Compound, Space group, Theory, Result
monoclinic Y2ZnGa2, C2/m, r2SCAN, E_form -0.7 eV per atom
Ta14W, P42/mnm, r2SCAN, plasma energy ħω_p 1.69 eV; rms Fermi velocity ⟨v_F²⟩^(1/2) 1.78 ×10⁵ m/s; ρ_0λ product 34.1 ×10⁻¹⁶ Ω m²; lowest free-carrier plasma energy 1.64 eV; largest principal value of ω_p 1.79 eV; figure of merit ρλ along the optimal transport axis 31.4 ×10⁻¹⁶ Ω m²
MgHf2Rh2, P4/mbm, r2SCAN, interband imaginary permittivity ε″ at 0.5 eV 78; interband imaginary permittivity ε″ at 0.75 eV 41; interband imaginary permittivity ε″ at 1 eV 27; interband imaginary permittivity ε″ at 1.25 eV 21; interband imaginary permittivity ε″ at 1.5 eV 15; interband imaginary permittivity ε″ at 2 eV 13
cubic Ba6CmO8, Fm-3m, r2SCAN, energy above the convex hull 41 meV/atom; E_coh 5.40 eV per atom; mass density 6.15 g/cm³; total magnetization 6 μB per formula unit; formation enthalpy with spin-orbit coupling -2.835 eV per atom
cubic UIrPt4, F-43m, r2SCAN, lightness in the CIE L*a*b* color space 84; a* coordinate in CIELAB color space 0.00; b* coordinate in CIELAB colour space 2; CIELAB chroma C* 2
orthorhombic RaTe2O6, Cmcm, r2SCAN with spin–orbit coupling, magnitude of the valence-band spin splitting 0.00 meV; spin-splitting parameter α of the valence band 0.00 eV Å; conduction-band spin splitting 0.00 meV; spin-splitting strength α in the conduction band 0.00 eV Å
hexagonal MgAgIn, P-62m, r2SCAN, σ_abs/V for a small spherical nanoparticle in water at λ = 400–700 nm 7.0 μm²/μm³; σ_abs/V for a small spherical nanoparticle in water at λ = 700–1350 nm 2.9 μm²/μm³
Th, Fm-3m, r2SCAN, lightness in the CIE L*a*b* color space 89; a* coordinate in CIELAB color space -1; b* coordinate in CIELAB colour space -4; CIELAB chroma C* 5
orthorhombic DyMn2, Cmcm, r2SCAN, Dy 5d PDOS at E_F (states/eV/Dy atom) 0.84; Mn 3d PDOS at E_F (states/eV/Mn atom) 0.50
triclinic C12H8O4N2, P-1, r2SCAN+rVV10, m_h* at 3° from [1−10] 2.2 m_0; m_h* at 34° from [11−1] 21 m_0; m_h* at 14° from [111] 30 m_0
orthorhombic LaZnInSe3, Cmcm, r2SCAN+rVV10, average volume per atom 28 Å³ per atom
orthorhombic TbPS, Pnma, r2SCAN, B/G 1.54; longitudinal speed of sound 5.18 km s⁻¹; shear wave velocity 3.06 km s⁻¹; mean acoustic wave velocity 3.39 km s⁻¹; characteristic Debye temperature Θ 370 K; minimum lattice thermal conductivity 0.85 W/mK
tetragonal U2Rh2Sn, P4/mbm, r2SCAN, mass density 12.6 g/cm³
rhombohedral FrRb4I5, R-3m, r2SCAN+rVV10 shifted to the HSE06 gap, photon energy at which the direct absorption coefficient reaches 1 μm⁻¹ 4.81 eV; computed absorption onset relative to the band gap 0.02 eV; photon energy at which the direct absorption coefficient reaches 10 μm⁻¹ 5.58 eV; coefficient of direct absorption for 589 nm light 0.00 per μm; η_max of an ideal 0.5 μm thick solar cell (direct transitions only) 0.0 %
monoclinic RbGeP, Cm, r2SCAN+rVV10 shifted to the HSE06 gap, computed absorption onset relative to the band gap 0.08 eV; photon energy at which the direct absorption coefficient reaches 10 μm⁻¹ 3.04 eV; coefficient of direct absorption for 589 nm light 0.00 per μm; η_max of an ideal 0.5 μm thick solar cell (direct transitions only) 8.1 %
hexagonal HfAu2Zn, P63/mmc, r2SCAN, lightness in the CIE L*a*b* color space 72; a* coordinate in CIELAB color space 0.00; b* coordinate in CIELAB colour space -4; CIELAB chroma C* 4
Hf2MoMn3, R-3m, r2SCAN, magnetization M 0.7 μ_B/atom
tetragonal BaCaSnBr6, P42nm, r2SCAN+rVV10, average volume per atom 38 Å³ per atom
monoclinic cupric fluoride, -, r2SCAN shifted to the HSE06 gap, index of refraction for 589 nm light polarized perpendicular to the bc-plane 1.57; n_b(589 nm) 1.67; index of refraction for c-polarized light (589 nm) 1.70
monoclinic AgTiO(AsO4), C2/c, r2SCAN, number of electrons in occupied 4p states per As atom 1.2; As 4p-band center vs. VBM (occupied states) -6.23 eV; number of electrons in occupied 2p states per O atom 4.9; O 2p-band center vs. VBM (occupied states) -3.73 eV
orthorhombic Ba3Pd4Al4, Cmcm, r2SCAN, number of electrons in occupied 5p states per Ba atom 6.0; band center ε_5p − E_F of occupied Ba states -14.05 eV; number of electrons in occupied 4d states per Pd atom 9.5; band center ε_4d − E_F of occupied Pd states -3.26 eV; number of electrons in occupied 3p states per Al atom 2.4; band center ε_3p − E_F of occupied Al states -2.78 eV
NiSn2, Fm-3m, r2SCAN, lightness in the CIE L*a*b* color space 86; a* coordinate in CIELAB color space -2; b* coordinate in CIELAB colour space 11; CIELAB chroma C* 11
monoclinic Li4Ni3Mn3Te2O16, Cm, r2SCAN+U, valence band edge splitting ΔE_v between spin channels 0.22 eV; conduction band edge splitting ΔE_c between spin channels 1.08 eV
hexagonal indium formate, P63, r2SCAN+rVV10 shifted to the HSE06 gap, refractive index n (λ → ∞) 1.58; optical permittivity ε_opt 2.50; n at 589 nm 1.60; long-wavelength birefringence 0.047; birefringence at 589 nm 0.048; Abbe number 52